Computed values

| crystal | functional | magnitude of the transition state's imaginary frequency [cm-1] | C-H distance in the transition state (breaking bond) [Å] | Ga-N distance in the transition state (breaking bond) [Å] | Ga-H distance in the transition state (forming bond) [Å] |
|---|---|---|---|---|---|
| gas-phase reaction GaH2(NEtMe) → GaH3 + MeN=CHMe | PBE0-D3(BJ) | 682 | 1.690 | 2.055 | 1.694 |